{"formula": "zinc-blende InP", "sg": "F-43m", "case": "Si on In's site, charge +1", "xc": "r²SCAN", "mean Bader charge on 4 P atoms at 2.3 Å from the defect centre [e]": -1.03, "mean Bader charge on 11 In atoms at 4.1 Å from the defect centre [e]": 0.83}
{"formula": "GaP", "case": "oxygen-on-phosphorus substitution (OP), charge -1, atom: P with 4 Ga at 2.35 to 2.76 Å, 3.3 Å from the defect", "xc": "r²SCAN", "ground-state Bader charge of P [e]": -0.78, "change in P Bader charge relative to the perfect crystal [e]": 0.02}
{"formula": "Ru(0001)-(2×2) with 0.25 ML of O in hcp sites", "case": "P atom (in PH2; bonded to 2 H, and to 3 Ru of the surface) of reacted PH3 (split into PH2 (on Ru) and H (on Ru)), surface coverage 0.99 nm⁻²", "xc": "r2SCAN on r2SCAN+rVV10 geometries", "remark": "other products may be lower", "Bader charge on P in the ground state [e]": 0.99, "atoms-in-molecules (AIM) charge on P with the core vacancy present and its charge counted [e]": -0.02, "ΔN_Bader of the adsorbate (core-hole state minus ground state, overestimates charge transfer)": 1.01}
{"formula": "TiAl", "sg": "P4/mmm, No. 123", "case": "phosphorus diffusing interstitially, highest saddle point for 3D diffusion, P coordinated by 3 Al and 3 Ti, host Al displaced from lattice sites", "xc": "r²SCAN", "remark": "run without spin, though r2SCAN would give the crystal moments", "Bader charge on P [e]": -2.30, "phosphorus atomic volume V from Bader partitioning [Å³]": 22.3}
{"formula": "ZnSe", "sg": "F-43m, No. 216", "case": "P replacing Se at the coherent twin interface with (111) twin plane, twinned by rotation, not reflection, net charge -1", "xc": "r²SCAN", "Bader charge of P at the site nearest the fault plane [e]": -0.90, "nearest-neighbor distance of P on the site nearest the fault plane [Å]": 2.285, "net atomic charge of P from Bader analysis, far from the fault [e]": -0.90, "distance between P and its closest neighboring atom, far from the fault [Å]": 2.284}
{"formula": "bare non-crystalline InGaZnO4", "case": "P atom (bonded to 3 H, and to Zn of the surface) of intact adsorbed PH3, surface coverage 0.86 nm⁻²", "xc": "r2SCAN on r2SCAN+rVV10 geometries", "remark": "one small patch, and a learned potential made the glass", "Bader charge on P in the ground state [e]": 1.53, "atoms-in-molecules (AIM) charge on P with the core vacancy present and its charge counted [e]": 0.28, "ΔN_Bader of the adsorbate (core-hole state minus ground state, overestimates charge transfer)": 0.29}
{"formula": "bare (111)-oriented copper surface", "case": "P atom (bonded to 3 Cl, and to Cu of the surface) of intact adsorbed PCl3, surface coverage 1.14 nm⁻²", "xc": "r2SCAN on r2SCAN+rVV10 geometries", "remark": "at best metastable, as a reacted form is lower", "Bader charge on P in the ground state [e]": 1.48, "atoms-in-molecules (AIM) charge on P with the core vacancy present and its charge counted [e]": 0.61, "ΔN_Bader of the adsorbate (core-hole state minus ground state, overestimates charge transfer)": 1.04}
{"formula": "GaN", "case": "complex of a phosphorus-on-nitrogen substitution and the nitrogen self-interstitial (P_{N}–N_{i}), charge +1, atom: P with 2 N at 1.74 to 1.78 Å and 4 Ga at 2.11 to 2.67 Å, part of the defect", "xc": "r²SCAN", "ground-state Bader charge of P [e]": 0.91}